| Formula | Space group | System | Functional | Remark | Result |
|---|---|---|---|---|---|
| Fe2AlSi | Pm-3m | neutral Fe-on-Al antisite (8-fold site), 32-atom cell | GGA-PBEsol | - | near-Fermi-level density of states (DOS, window half-width ≈ 0.4 eV) 0.777 states/eV per atom; DOS spin polarization near E_F -0.25 %; total spin magnetic moment of the cell 2.898 μB; largest local spin magnetic moment μ_spin 2.224 μB |
| Ag1 Al3 Cu1 | P-3m1 | (10-10) surface plane, thickness t = 11.0 Å | GGA-PBEsol | - | γ_surf 1.31 J/m2 |
| anti-CdI2-type Ti2O | - | lead replacing titanium (Pb_{Ti}), 1 of 18 replaced | GGA-PBEsol | - | near-Fermi-level density of states (DOS, window half-width ≈ 0.4 eV) 0.459 states/eV per atom |
| Pd1 V7 | I4/mmm | neutral vanadium vacancy (Vac_{V}) (next to 2 Pd and 12 V), supercell size: 32 atoms | r²SCAN | - | near-Fermi-level density of states (DOS, window half-width ≈ 0.4 eV) 1.113 states/eV per atom |
| La8Ge5Bi | I-4 | neutral Ge vacancy (site 1 of 2), 28-atom cell | r2SCAN+SOC | - | near-Fermi-level density of states (DOS, window half-width ≈ 0.4 eV) 0.791 states/eV per atom |
| Ba3MnSb2O6 | P-3m1 | (10-10) surface, 15.0 Å film | HSE | doubtful: it includes the strain energy of another functional's geometry | γ_surf 0.60 J/m2 |
| F2 Ni1 S5 Se1 | P1 | - | r2SCAN+rVV10 | doubtful | hole conductivity effective mass (directional harmonic mean) 1.242 m₀ |
| tetragonal scheelite BiVO4 | I4_1/a | sulfur replacing oxygen (S_{O}), doped with 3.12% sulfur | r²SCAN | - | cell parameter a 5.176 Å; c 11.82 Å; mean shortest interatomic distance from the doping site 2.351 Å; relative change in mean atomic volume 3.877 % |
| IrGa4Al | I4/mcm | Li substituting for Ga, 1 in 16 | r²SCAN | doubtful | energy of substitution -0.14 eV |
| ilmenite-type ZnGeO3 | - | rhenium replacing zinc (Re_{Zn}), 1 of 8 replaced | vdW-DF2 | doubtful: the moment doesn't fit the electron count, so bands are partly filled on this k-mesh | theoretical largest eigenvalue gap in the neighborhood of the Fermi level 2.436 eV; theoretical occupied-unoccupied gap 0.000 eV |
| MgRh2NiC | P4/mmm | - | HSE | - | near-Fermi-level density of states (DOS, window half-width ≈ 0.4 eV) 0.152 states/eV per atom |
| wurtz-kesterite Li2CoSnS4 | - | nickel replacing lithium (Ni_{Li}) (site 2 of 2), 1 of 8 replaced | r2SCAN+rVV10 | - | total spin magnetic moment of the cell 13 μB; largest local spin magnetic moment μ_spin 2.396 μB |